Computed values

[LDA] Hg1 Te1 (space group P6₄22): lowest zone-centre optic mode frequency (negative when imaginary) = -33.13 1/cm
[PET-MAD-S 1.6 (machine-learned potential)] Ag1 In1 (space group P6̄m2): lowest zone-centre optic mode frequency (negative when imaginary) = 70.62 1/cm
[MACE-MPA-0 (machine-learned potential)] Al1 In3 O6 (space group R3), -1.2% biaxial strain in the (0001) plane: lowest zone-centre optic mode frequency (negative when imaginary) = 129.5 1/cm
[PBEsol] NbSe2, sheet, +2.4% biaxial strain in its plane: lowest zone-centre optic mode frequency (negative when imaginary) = 117.8 1/cm
[PET-OMat-S+D3(BJ) (machine-learned potential)] CdI2-type HfSe₂, at 1 GPa: lowest zone-centre optic mode frequency (negative when imaginary) = 91.36 1/cm
[PET-MAD-S 1.6 (machine-learned potential)] Zn2Cd2SeTe3 (space group R3m): lowest zone-centre optic mode frequency (negative when imaginary) = 25.66 1/cm
[rigid-ion Morse (force field)] Ge1 O8 Si3 (space group Immm), +4.5% shear strain between [010] and [100]: lowest zone-centre optic mode frequency (negative when imaginary) = 178.6 1/cm
[SevenNet-0 (machine-learned potential)] Ag1 Be1 F4 Na1 (space group P6₃): lowest zone-centre optic mode frequency (negative when imaginary) = -81.93 1/cm
[r2SCAN] Cl2 K1 Rb1 (space group P4/mmm), +1.5% uniaxial strain along [100]: lowest zone-centre optic mode frequency (negative when imaginary) = 45.50 1/cm, mean high-frequency relative permittivity = 2.237, long-wavelength index of refraction (isotropic average) = 1.496
[SevenNet-0 (machine-learned potential)] K2NiF4-type Sr₂TiO₄: lowest zone-centre optic mode frequency (negative when imaginary) = 100.0 1/cm
[MACE-MPA-0 (machine-learned potential)] Hf1 Nb1 O4 (space group Cmmm): lowest zone-centre optic mode frequency (negative when imaginary) = 63.29 1/cm
[PBE+D3(BJ)] Ga1 In3 S1 Se3 (space group P3m1), -4.5% biaxial strain in the (0001) plane, other dimensions held: lowest zone-centre optic mode frequency (negative when imaginary) = 22.51 1/cm